crystal  space group  system  functional  remark  result
CoTaTe2  P21/c, no. 14  -  HSE06+D3(BJ)  -  calculated E_g 0.00 eV
ScGeTe  P4/nmm, no. 129  -  DFT-r2SCAN  -  formation energy -0.87 eV per atom
CuZnLi5  C2, no. 5  -  vdW-DF-C09  -  V/N 14.8 A^3/atom
AuAg8  I4/mmm  (110) surface, 18.2 Å film  PET-OMat-S (machine-learned potential)  -  surface energy 0.81 J m⁻²
CaSr6Ba2(1 1 0) slab  C2/m, no. 12  10.8-Å-thick slab  optPBE-vdW  -  work function 2.56 eV
NiZr2AsP(11-20) slab  P63/mmc, no. 194  7.6-Å-thick slab  DFT-PBEsol  -  surface energy 2.01 J m⁻²
L10 PtCo  -  cobalt-site bismuth, 1 of 16 replaced  DFT-r2SCAN  -  density of states N(E) averaged over approximately E_F ± 0.4 eV 0.784 states/eV per atom; spin polarisation in the vicinity of the Fermi level -62.89 %; largest local spin magnetic moment μ_spin 2.180 μB
Sc5SbTe4  I4/m, no. 87  tellurium-site sulfur, 1 of 12 replaced  DFT-r2SCAN  -  cell length a 9.242 Å; unit cell dimension c 5.861 Å; ⟨d⟩ from the doped site to its 6 NNs 2.529 Å; relative variation of the volume per atom -1.943 %
Sn5Pt2(10-11) slab  R-3m, no. 166  7.8-Å-thick slab  DFT-r2SCAN  doubtful  density of states N(E) averaged over approximately E_F ± 0.2 eV 0.401 states/eV per atom
AlCuIrTi(1 1 0) slab  F-43m, no. 216  10.7-Å-thick slab  r²SCAN+D3(BJ)-ATM  -  work function 4.39 eV
Sn2Ge5  P-1, no. 2  neutral tin-site vacancy (next to 2 Ge and 2 Sn), supercell size: 28 atoms  DFT-PBEsol  -  density of states N(E) averaged over approximately E_F ± 0.4 eV 0.268 states/eV per atom
GaCo2Zr5  I4/mcm, no. 140  gallium-site tin, 1 of 4 replaced  vdW-DF-C09  -  density of states N(E) averaged over approximately E_F ± 0.4 eV 1.188 states/eV per atom